{"formula": "ordered GaTe₀.₅Se₀.₅", "case": "freestanding sheet, ε_yy = +2%, other strain components zero, y in-plane and ⊥ shortest lattice vector", "xc": "DFT-r2SCAN", "energy relative to the unstrained cell [meV/atom]": 2.708, "uniaxial stress, positive in tension [N/m]": 1.383}
{"formula": "zinc-blende ZnS", "sg": "F-43m", "case": "+3% biaxial strain in the (001) plane, other dimensions held", "xc": "BLYP", "energy relative to the unstrained cell [meV/atom]": 14.04, "mean in-plane stress, positive in tension [GPa]": 3.572}
{"formula": "ordered PdSn₀.₅Ge₀.₅", "sg": "No. 31", "case": "[100] axis strained uniaxially by -1%", "xc": "PET-OMat-S (machine-learned potential)", "energy relative to the unstrained cell [meV/atom]": 0.226, "uniaxial stress, positive in tension [GPa]": -0.401}
{"formula": "AuIn2Sn2", "sg": "Aea2", "case": "+4.5% biaxial strain in the (001) plane", "xc": "DFT-PBEsol", "remark": "doubtful", "energy relative to the unstrained cell [meV/atom]": 9.935}
{"formula": "zinc-blende aluminum phosphide", "case": "-2% isotropic strain within the (110) plane", "xc": "DFT-PBE", "energy relative to the unstrained cell [meV/atom]": 9.211, "mean in-plane stress, positive in tension [GPa]": -3.530}
{"formula": "Co1 Nb1 Te2", "case": "freestanding sheet, biaxial in-plane strain ε = +1%", "xc": "DFT-r2SCAN", "energy relative to the unstrained cell [meV/atom]": 2.245, "mean in-plane stress, positive in tension [N/m]": 1.164}
{"formula": "h-boron nitride", "case": "+0.75% isotropic strain within the (0001) plane", "xc": "rev-vdW-DF2", "energy relative to the unstrained cell [meV/atom]": 3.193, "mean in-plane stress, positive in tension [GPa]": 7.815}
{"formula": "Al1 Ga1 O3", "sg": "No. 8", "case": "+2% (100) biaxial strain, out-of-plane dimension fixed", "xc": "SevenNet-l3i5 (machine-learned potential)", "energy relative to the unstrained cell [meV/atom]": 10.01, "mean in-plane stress, positive in tension [GPa]": 7.464}